Computed values

HISS predicts that Al3 As2 In4 Sb5 (R3m, #160) (ε_[0001] = +2%, uniaxial) has a theoretical minimum direct band gap of 0.387 eV, a ΔE vs. the undeformed cell of 3.813 meV/atom and an axial stress under uniaxial loading (tensile positive) of 2.023 GPa.

DFT-PBEsol predicts that Ac1 Al1 Te2 (P2_1/m, #11) (remark: doubtful) has a low-frequency dielectric constant of 30.

DFT (r2SCAN) gives Br3 Cl1 Cs2 Hg1 (Immm, #71) (+1% biaxial strain in (100), no Poisson relaxation) a ΔE vs. the undeformed cell of 0.895 meV/atom and an average in-plane stress (tensile positive) of 0.354 GPa.

DFT-PBEsol predicts that rock-salt YSb has an elastic constant C12 of 16.64 GPa, an elastic constant C44 of 24.12 GPa and a maximum phonon frequency at Γ (simulation cell) of 174.7 1/cm.

optB88-vdW predicts that Au1 Co1 O2 (R-3m, #166) has a formation enthalpy of -0.9 eV per atom.

HSE12s predicts that YMn2GeSi (I4mm) has a mean density of states in a window of roughly ±0.2 eV centred on E_F of 0.249 states/eV per atom, a near-E_F spin polarization of -31.18 % and a maximum atom-resolved spin moment of 4.312 Bohr magnetons.

DFT-PBEsol gives Ta2AsP (Pmc21) a cell volume per atom of 17 Å3/atom.

DFT-PBEsol predicts that WMoCSi (Pmm2) has a ν_H of 0.315, a longitudinal sound speed in the polycrystalline material of 6.287 km s⁻¹, a transverse wave speed c_T in a polycrystalline solid of 3.269 km s⁻¹ and a Debye characteristic temperature from elastic data of 466.9 K.